Crystal; Symmetry; Case; Functional; Remark; Result
Zr3SSe5; P3m1, #156; -; HSE06+D3(BJ); -; cell volume per atom 23.3 Å3/atom
Cs3La3Te5S; Cm, #8; -; MACE-MPA-0 (machine-learned potential); -; "transverse acoustic velocity v_T in polycrystalline form 1.669 km/s; Debye temperature Θ_D from the average sound velocity 157.9 K"
Cu3Ni; Pmm2; on the lattice of Cu3Al; HSE06; -; "DOS within ~0.2 eV of E_F 0.300 states/eV per atom; mean Fermi speed 6.898 10⁵ m/s"
Ge3H12GaN; R3m, #160; -; rVV10; -; lowest optical-branch frequency at the BZ center (negative for an imaginary mode) -48.03 1/cm
ordered Ti2Ni2InSb0.5As0.5; I-4, #82; -; HSE06; -; lowest optical-branch frequency at the BZ center (negative for an imaginary mode) 105.6 1/cm
SrGaP; P3m1, #156; -; BEEF-vdW; without LO-TO splitting; maximum zone-center phonon frequency (no LO-TO splitting) 241 1/cm
ordered CdS0.6Se0.2Te0.2; R3m, #160; -; r2SCAN; without LO-TO splitting; maximum zone-center phonon frequency (no LO-TO splitting) 289 1/cm
Zr2Cd3; P4/nmm, #129; same cell size and shape as Zr2Au3; r2SCAN; -; lowest optical-branch frequency at the BZ center (negative for an imaginary mode) 18.01 1/cm